An In atom (bonded to 6 O; 3.01 Å from the defect) at an O vacancy with one H 3.1 Å away (charge -1; as H on metal; the missing O was bonded to 3 In; the metals nearest to the vacant site are In at 1.5 Å, In at 2.1 Å, In at 2.4 Å, Zn at 2.4 Å and In at 3.6 Å) in amorphous In-Zn oxide (In:Zn = 2:1) was studied in LAK on r2SCAN geometries (remark: such values missed their lab check, which had only other elements; a learned potential made the glass; it may ionize in a larger cell; metals trap two of the electrons, and in HSE06 such forms are almost never as stable as charge +1; includes a lasting rearrangement of the glass), where its ¹¹⁵In quadrupole coupling C_Q (eQV_zz/h) equals 129 MHz.